First-principles data

reactant complex (RC) of the protolysis BBr$_3$(g) + N$_2$H$_4$(g) → BBr$_2$NHNH$_2$(g) + HBr(g), multiplicity = 1 by ωB97M-V//ωB97X-D3(BJ) (remark: not checked against measurements) -> enthalpy minus the summed enthalpies of the isolated reactants, all at 298 K -141.9 kJ mol⁻¹
reactant complex of the gas-phase reaction HfCpCl3 + SiF(OSiH3)3 → HfCpCl2F + SiCl(OSiH3)3, singlet; second reactant: a molecular model of a fluoride; surface modeled: silica by ωB97M-V//ωB97X-D3(BJ) (remark: not checked against measurements) -> enthalpy minus the summed enthalpies of the isolated reactants, all at 298 K -33.4 kJ mol⁻¹
pre-reactive complex for gas-phase ligand exchange between RuF5 and Al(CH3)3 to form Ru(CH3)F4 and Al(CH3)2F, spin-3/2 state by PBE0-D3(BJ)//ωB97X-D3(BJ) (remark: not checked against measurements) -> enthalpy minus the summed enthalpies of the isolated reactants, all at 298 K -151.9 kJ mol⁻¹
reactant complex (RC) of the protolysis NbI$_5$(g) + CH$_3$OH(g) → Nb(CH$_3$O)I$_4$(g) + HI(g), multiplicity = 1 by PBE0-D3(BJ)//ωB97X-D3(BJ) (remark: not checked against measurements) -> enthalpy minus the summed enthalpies of the isolated reactants, all at 298 K -62.2 kJ mol⁻¹
gas-phase ligand-exchange intermediate (reactants Ga(CH$_3$)$_3$ + TiCl$_4$, products Ga(CH$_3$)$_2$Cl + Ti(CH$_3$)Cl$_3$), singlet state, after bond formation but before bond cleavage by ωB97M-V//ωB97X-D3(BJ) (remark: not checked against measurements) -> enthalpy minus the summed enthalpies of the isolated reactants, all at 298 K 7.3 kJ mol⁻¹
prereaction complex for the insertion GaF$_3$(g) + SiF$_2$(g) → Ga(SiF$_3$)F$_2$(g), multiplicity = 1 by PW6B95-D3(BJ)//ωB97X-D3(BJ) (remark: not checked against measurements) -> enthalpy minus the summed enthalpies of the isolated reactants, all at 298 K -99.2 kJ mol⁻¹
reactant complex of the gas-phase reaction Hf(CH3)2Cp2 + HOSiH2OSiH2OH → Hf(OSiH2OSiH2OH)(CH3)Cp2 + CH4, singlet; path: proton relay through the neighboring OH; second reactant: a molecular model of a pair of neighbouring silanols; surface modeled: silica by ωB97M-V//ωB97X-D3(BJ) (remark: not checked against measurements) -> enthalpy minus the summed enthalpies of the isolated reactants, all at 298 K -28.7 kJ mol⁻¹
intermediate of the gas-phase ligand exchange Hf(N(CH3)2)4 + AlH3 → HfH(N(CH3)2)3 + AlH2(N(CH3)2), singlet state, after bond formation but before bond cleavage by PBE0-D3(BJ)//ωB97X-D3(BJ) (remark: not checked against measurements) -> enthalpy minus the summed enthalpies of the isolated reactants, all at 298 K -167.1 kJ mol⁻¹